Calculations on ZnO:Li ([Li] = 10^16.65 cm⁻³, growth temperature 1300 °C, anion share 1) with our DFT code (r2SCAN) yield a Fermi level position at 300 K of 0.194 eV, an acceptor level measured from the valence-band edge of 0.234 eV, a log10 of the solid solubility limit in atoms/cm³ of 21.21 and a supersaturation Δμ of -2.09 eV. Calculations on 900 °C-grown cubic GaN (anion share 1) Mg-doped to 10^18 cm⁻³ with our DFT code (r2SCAN) yield a Fermi level position at 300 K of 0.136 eV. Calculations on GeO2 doped to 10^15.3 cm⁻³ with aluminum, grown at 1300 °C in 10^0 bar of hydrogen with the anion chemical potential a fraction 1 of the way from the anion-poor to the anion-rich limit, and subsequently annealed at 775 °C with our DFT code (r2SCAN) (remark: hydrogen from H2 or its compound with the anion, whichever gives it the lower chemical potential) yield a Fermi level position at 300 K of 0.257 eV, a log10 of the solid solubility limit in atoms/cm³ of 20.85 and a supersaturation Δμ of -2.75 eV. Calculations on SnO2, doped with 10^15 cm⁻³ Ga, grown at 950 °C with anion share 1 and 10^0 bar of hydrogen, annealed at 950 °C with VASP (PBEsol with hybrid band edges) (remark: hydrogen from H2 or its compound with the anion, whichever gives it the lower chemical potential) yield a Fermi level position at 300 K of 1.04 eV, a log10 of the solid solubility limit in atoms/cm³ of 18.08 and a supersaturation Δμ of -1.19 eV. Calculations on AlN:Mg ([Mg] = 10^15.6 cm⁻³, growth temperature 1100 °C, anion share 1) with our DFT code (r2SCAN) yield a Fermi level position at 300 K of 0.295 eV, an acceptor level measured from the valence-band edge of 0.309 eV and a supersaturation Δμ of -1.54 eV. Calculations on GeO2 incorporating 5% SnO2 and 10^18.6 indium atoms per cm³, grown at 800 °C with anion share 0 under a hydrogen pressure of 10^−1 bar and subsequently heat-treated at 750 °C with VASP (PBEsol with hybrid band edges) (remark: hydrogen from H2 or its compound with the anion, whichever gives it the lower chemical potential) yield a Fermi level position at 300 K of 0.415 eV, an acceptor level measured from the valence-band edge of 0.118 eV, a compensating charge density (log10 of the value in cm⁻³) of 18.48, a log10 of the solid solubility limit in atoms/cm³ of 13.39 and a supersaturation Δμ of 1.51 eV. With our DFT code (r2SCAN), we obtain for AlN incorporating 9% GaN and 10^16.6 magnesium atoms per cm³, grown at 1125 °C with anion share 1 under a hydrogen pressure of 10^0 bar and subsequently heat-treated at 1125 °C (remark: hydrogen from H2 or its compound with the anion, whichever gives it the lower chemical potential) a Fermi level position at 300 K of 0.258 eV and an acceptor level measured from the valence-band edge of 0.300 eV. Calculations on a cubic solid solution of 20% AlN in GaN doped with magnesium to 10^16.5 cm⁻³, grown at 1200 °C with an anion share of 1 and a hydrogen partial pressure of 10^−2 bar, and post-annealed at 600 °C with our DFT code (r2SCAN) (remark: hydrogen from H2 or its compound with the anion, whichever gives it the lower chemical potential) yield a Fermi level position at 300 K of 0.222 eV.